Simulation summary

* CuInW2O8 in C2/c, +6.75% shear strain between [001] and [010]: PBEsol hole conductivity effective mass (directional harmonic mean) 1.461 m0, E(ε) − E(0) 10.74 meV atom⁻¹, shear component of the stress tensor 4.388 GPa
* ordered ZnTe0.5Se0.5 in #156: PW91 hole conductivity effective mass (directional harmonic mean) 0.219 m0
* PbGe2SiO8 in #5: PBE (remark: doubtful) hole conductivity effective mass (directional harmonic mean) 4.417 m0
* Cs2LiLuCl6 in #166, uniaxial strain ε = +2.4% along [11-20]: PBE hole conductivity effective mass (directional harmonic mean) 1.633 m0
* MnPbCl6 in #146: LDA hole conductivity effective mass (directional harmonic mean) 2.652 m0, largest local spin magnetic moment μ_spin 2.723 Bohr magnetons
* Cd6Se5Te in #8, +1.6% equibiaxial strain in (100): PBEsol hole conductivity effective mass (directional harmonic mean) 0.193 m0
* LaTa3O9 in C2/m, +2% uniaxial strain along [010], other dimensions held: rev-vdW-DF2 (remark: doubtful) hole conductivity effective mass (directional harmonic mean) 1.585 m0
* InGa3Se3S in P3m1: optB88-vdW hole conductivity effective mass (directional harmonic mean) 0.217 m0
* HfZr2TiO8 in #6, +1.5% equibiaxial strain in (001): PBE hole conductivity effective mass (directional harmonic mean) 2.795 m0, E(ε) − E(0) 2.624 meV atom⁻¹, average in-plane normal stress (+ tensile, − compressive) 1.349 GPa
* Na2CO3 in C2/m: r²SCAN (remark: doubtful) hole conductivity effective mass (directional harmonic mean) 3.090 m0
* LiCdPO4 in Pnma: PBEsol (remark: doubtful) hole conductivity effective mass (directional harmonic mean) 2.646 m0
* LiAg3O2 in Ibam, +2% biaxial strain in the (001) plane, other dimensions held: PBE hole conductivity effective mass (directional harmonic mean) 0.616 m0, E(ε) − E(0) 4.648 meV atom⁻¹, average in-plane normal stress (+ tensile, − compressive) 2.699 GPa